First-principles data

Calculations on orthorhombic beryllium tungsten oxide (BeW$_{2}$O$_{7}$) (Pnn2) with TASK yield a theoretical band gap of 3.68 eV.
With GW (G0W0@r²SCAN), we obtain for trigonal rubidium zinc vanadium oxide (RbZnVO$_{4}$) (P31c) a theoretical band gap of 6.36 eV.
Calculations on orthorhombic Li-In-Ga compound LiInGa (Pnma) with DFT (r2SCAN) yield a theoretical band gap of 0.00 eV.
Calculations on monoclinic PbBO$_{2}$F (P2$_{1}$) with G0W0 with spin-orbit coupling yield a theoretical band gap of 5.63 eV.
Calculations on monoclinic CdSrSi$_{2}$O$_{6}$ (C2/c) with DFT (r2SCAN) yield a theoretical band gap of 4.26 eV.
Calculations on cubic manganese iron arsenide (MnFeAs) (F$\bar{4}$3m) with DFT (PBE) yield a theoretical band gap of 0.00 eV.
With hybrid DFT (HSE06), we obtain for tetragonal ZnNa$_{2}$GeSe$_{4}$ (I$\bar{4}$) a theoretical band gap of 2.65 eV.
Calculations on orthorhombic potassium lanthanum titanium oxide (KLaTi$_{2}$O$_{6}$) (Amm2) with hybrid DFT (HSE06) yield a theoretical band gap of 3.42 eV.
Calculations on tetragonal lithium zinc sulfide (Li$_{2}$ZnS$_{2}$) (P$\bar{4}$m2) with hybrid DFT (HSE06) yield a theoretical band gap of 3.86 eV.
With r²SCAN+rVV10, we obtain for monoclinic CeLi$_{2}$Br$_{4}$Cl$_{2}$ (C2/m) a theoretical band gap of 1.08 eV.
Calculations on monoclinic In$_{3}$ICl$_{2}$ (C2/m) with an optimally tuned hybrid with spin-orbit coupling yield a theoretical band gap of 1.76 eV.
Calculations on LiYSe2 (P3m1) with hybrid DFT (HSE06) yield a theoretical band gap of 1.08 eV.
With G0W0 with spin-orbit coupling, we obtain for monoclinic rubidium germyl (RbGeH$_{3}$) (Cm) a theoretical band gap of 4.98 eV.
Experiment gives TeI (C2/m) a band gap of 0.78 eV (β, single crystal, thermal gap from conductivity, electrical conductivity vs temperature). With hybrid DFT (HSE06), we obtain for β-tellurium(I) iodide a theoretical band gap of 1.33 eV.
With hybrid DFT (HSE06), we obtain for Ba15Be4O12Te7 (R-3m) a theoretical band gap of 3.21 eV.
With hybrid DFT (HSE06), we obtain for rhombohedral sodium aluminum hexafluoride (Na$_{3}$AlF$_{6}$) (R3) a theoretical band gap of 9.20 eV.